Computed values

Q: What does transition-state theory on r2SCAN+rVV10 give for the reaction In(CH3)3(g) + H* → In(CH3)2* + CH4(g) (exchange with a surface group; the molecule's C atom bonds to the surface group's H atom, and the rest of the molecule stays on the surface) at a surface N atom on H-terminated GaN(000-1) (H on three top atoms in four, 1.05 nm² cell) (remark: not checked against measurements)?
A: The lg(r/s⁻¹) per free surface site, gas → TS, 1 Torr, 700 °C is 2.7, the lg(r/s⁻¹) per free surface site, gas → TS, 1 Torr, 900 °C is 2.4, the lg(r/s⁻¹) per free surface site, gas → TS, 1 Torr, 1100 °C is 2.2, the log10(k/s⁻¹) from the adsorbed state at 700 °C is 7.6, the log10(k/s⁻¹) from the adsorbed state at 900 °C is 8.7 and the log10(k/s⁻¹) from the adsorbed state at 1100 °C is 9.5.

Task: estimate the transition-state theory on RPBE//r2SCAN+rVV10 result for the reaction Si-H* + MoCl5 → Si-Cl* + MoHCl4 (ligand's swap with surface hydrogen) on Si(100)-(2×1), with one H on each dimer atom (1.18 nm² cell) (remark: not checked against measurements).
Answer: lg(r/s⁻¹) per free surface site, gas → TS, 1 Torr, 100 °C -15.6, lg(r/s⁻¹) per free surface site, gas → TS, 1 Torr, 200 °C -12.3, lg(r/s⁻¹) per free surface site, gas → TS, 1 Torr, 300 °C -10.2 and lg(r/s⁻¹) per free surface site, gas → TS, 1 Torr, 400 °C -8.6